Calculated properties

Task: estimate the r2SCAN result for IrPdSn2 (#26).
Answer: electric field gradient (EFG) Vzz at iridium nuclei -17.0 ×10²¹ V/m², asymmetry parameter of the electric field gradient at Ir 0.34, Ir quadrupolar coupling magnitude 335 MHz and highest Ir NQR frequency 170 MHz

Q: What does r2SCAN give for Sc5IrPt2 (Pbam)?
A: The electric field gradient (EFG) Vzz at iridium nuclei is -40.2 ×10²¹ V/m², the asymmetry parameter of the electric field gradient at Ir is 0.41, the Ir quadrupolar coupling magnitude is 792 MHz, the highest Ir NQR frequency is 407 MHz, the electric field gradient (EFG) Vzz at platinum nuclei is -26.7 ×10²¹ V/m² and the asymmetry parameter of the electric field gradient at Pt is 0.95.

Q: What does r2SCAN give for PdPt2Cu (#166)?
A: The electric field gradient (EFG) Vzz at platinum nuclei is -4.27 ×10²¹ V/m² and the asymmetry parameter of the electric field gradient at Pt is 0.00.

Q: What does r2SCAN give for Mo2Rh6Pt (#69)?
A: The electric field gradient (EFG) Vzz at platinum nuclei is -2.95 ×10²¹ V/m² and the asymmetry parameter of the electric field gradient at Pt is 0.79.